Computed values

Task: estimate the r²SCAN+rVV10 result for K2SnAs2 (Ibam).
Answer: static k value 11.8

Task: estimate the r2SCAN result for LaTaSiO6 (No. 149).
Answer: static k value 21.0

Q: What does HSE06 give for PON (Pna21)?
A: The static k value is 6.0.

Q: What does r2SCAN give for Rb2HfGe3O9 (No. 176)?
A: The static k value is 9.5.